DFT results

compound & space group & case & functional & remark & result \\
\hline
EtCOOH adsorbed on Si(100)-(2×1), with one OH and one H on each dimer, and every OH on the same side of the row & - & coverage 0.85 per nm², intact & rev-vdW-DF2//r2SCAN+rVV10 & not checked against measurements; at best metastable, as a reacted form is lower in r2SCAN+rVV10 & adsorption energy (negative if bound) -0.76 eV \\
rhodium & Fm$\bar{3}$m & random substitution of rhodium by silicon, 12.0 per 100 lattice sites, atoms at rest, averaged over directions & LDA + Kubo-Greenwood on PBEsol geometries & not checked against measurements & residual resistivity 44.3 μΩ cm; residual resistivity per defect concentration 3.7 μΩ cm per % of sites \\